Calculated properties

PtPd2B in Pnma; DFT (r2SCAN) (remark: +1.06 eV and +0.64 eV on other faces); hydrogen adsorption energy minus sulfur adsorption energy with the r2SCAN meta-GGA functional: 1.22 eV